We ran r2SCAN with HSE06 band edges on AlGaN₂(0001) contacted by Ga (remark: this method failed its lab check) and found that its n-SBH is 1.58 eV and its p-SBH is 2.61 eV.

We ran r2SCAN with HSE06 band edges on Cd on Ge(110) and found that its n-SBH is 0.69 eV and its p-SBH is -0.03 eV.

We ran r2SCAN+rVV10 with HSE06 band edges on the β-silicon nitride-type Si₃N₄(101̄0)–Pd(001) interface and found that its n-SBH is 3.84 eV.

We ran r2SCAN with HSE06 band edges on Ge(001) contacted by Sc₃Si₅ and found that its n-SBH is 0.21 eV and its p-SBH is 0.44 eV.

When Au(100) on top of Ca₄Al₆O₁₃(100) is calculated with r2SCAN+rVV10 with HSE06 band edges (remark: this method failed a lab check: a barrier's change between two metals on one substrate), the n-SBH is 2.69 eV and the p-SBH is 2.91 eV.

We ran r2SCAN with HSE06 band edges on InAlAs₂(001) contacted by NbO (remark: this method failed its lab check) and found that its n-SBH is 0.49 eV and its p-SBH is 0.87 eV.

We ran DFT (r2SCAN) on Y₃Si₅(0001)/Si(111) interface with interstitial F (incorporated dose: 1.3x10^14 at/cm2) (remark: an idealized interface; this method failed its lab check) and found that its barrier height for electrons (ΦB,n) is 0.09 eV and its p-type Schottky barrier height is 0.69 eV.

We ran r2SCAN+rVV10 with HSE06 band edges on Rh(111) on Sr-ended SrHfO3(010) (orthorhombic perovskite structure) and found that its n-SBH is 2.77 eV.